HfZr2In9 (space group Fmmm, orthorhombic) by r2SCAN+SOC → D(E) averaged from about 0.4 eV below to about 0.4 eV above E_F 0.351 states/eV per atom, alloy formation enthalpy from the I4/mmm parent compounds ZrIn3 and HfIn3 -0.051 meV per atom
α-LaS2 (space group P21/c, monoclinic) by r2SCANh → computed minimum vertical band gap 1.944 eV
RuRh (space group P-6m2, hexagonal) by DFT (PBEsol) → 300 K lattice-scattering resistivity in the basal plane 8.957 uOhm cm, c-axis resistivity due to electron-phonon scattering at room temperature 10.06 uOhm cm, electron-phonon coupling constant λ 0.467, electronic MFP λ_e (T = 300 K) 6.018 nm
SrCu2P (space group I-4m2, tetragonal) by PET-OMat-S (machine-learned potential) → elastic stiffness c44 28.23 GPa, ν_H 0.287, polycrystalline longitudinal sound velocity 4.558 km s⁻¹, S-wave velocity of the polycrystalline material 2.490 km s⁻¹, elastic-constant Debye temperature T_D 304.3 K
Cd5SeTe4 (space group R3m) by Stillinger-Weber (force field) → frequency of the lowest Γ-point optical mode (negative values denote imaginary frequencies) 30.99 cm-1
NbNiPd (space group I4mm) by r2SCAN meta-GGA → crystal density 9.855 g cm⁻³, mean distance to the closest neighbouring atom 2.627 Å, a-axis length 3.247 Å, length of lattice vector c 8.247 Å, average of the 9 shortest interatomic distances from the Ni site 2.660 Å
Zr2P2O (space group C2/m) by r2SCAN meta-GGA → average distance from the P site to the atoms in its nearest-neighbour shell 2.656 Å
TlTaF6 (space group Fm-3m, cubic) by HSE06 hybrid DFT → computed minimum vertical band gap 6.242 eV